DFT results

With r2SCAN+rVV10, we obtain for beryllium-doped Hf0.5Zr0.5O2 in the polar Pca2_1 phase, Be on 3.12% of cation sites with compensating V_O on 1.56% of O sites ((001) thin film, in-plane biaxial strain -2%, one Zr16Hf15BeO63 quasirandom supercell, homogeneous ferroelectric switching along the Pbcm path in which O²⁻ penetrates the cation planes) a mean distance moved by the anions relative to the cations of 0.696 angstrom and an effective charge of an anion over its travel of -1.93 e.

Calculations on tin-doped HfO2 in the polar Pca2_1 phase, Sn on 6.25% of cation sites ((111) thin film, in-plane biaxial strain +2%, one Hf30Sn2O64 quasirandom supercell, homogeneous ferroelectric switching along the Pbcm path in which O²⁻ penetrates the cation planes) with r2SCAN+rVV10 yield a mean distance moved by the anions relative to the cations of 0.763 angstrom and an effective charge of an anion over its travel of -2.06 e.

Calculations on wurtzite AlN with Ca on 8.33% of the cation sites and Sn on 8.33% of the cation sites (stress-free, one quasi-random Al40Ca4Sn4N48 cell, uniform polarization reversal through the layered hexagonal structure) with r2SCAN+rVV10 yield a mean distance moved by the anions relative to the cations of 1.190 angstrom and an effective charge of an anion over its travel of -2.99 e.

With r2SCAN+rVV10, we obtain for polar orthorhombic (Pca21) HfO2 with Al on 12.5% of the cation sites and compensating vacancies on 3.12% of the O sites ((111) film at 0% biaxial strain, one quasi-random Hf28Al4O62 cell, uniform polarization reversal with the polar and spacer layers swapping roles) (remark: a more distorted form of the stress-free polar phase is lower) a mean distance moved by the anions relative to the cations of 0.354 angstrom and an effective charge of an anion over its travel of -1.95 e.

Calculations on polar orthorhombic (Pca21) ZrO2 with Mg on 3.12% of the cation sites, compensating vacancies on 1.56% of the O sites and uncompensated vacancies on 1.56% of the O sites (stress-free, one quasi-random Zr31MgO62 cell, uniform polarization reversal through the tetragonal structure) with r2SCAN+rVV10 yield a mean distance moved by the anions relative to the cations of 0.547 angstrom and an effective charge of an anion over its travel of -1.97 e.

With r2SCAN+rVV10, we obtain for Mg-Zr co-doped wurtzite AlN with 8.33% Mg and 8.33% Zr on the cation sites ((0001) thin film, in-plane biaxial strain -3%, one Al40Mg4Zr4N48 quasirandom supercell, homogeneous ferroelectric switching along the path through the planar h-BN-like configuration) a mean distance moved by the anions relative to the cations of 1.265 angstrom and an effective charge of an anion over its travel of -2.91 e.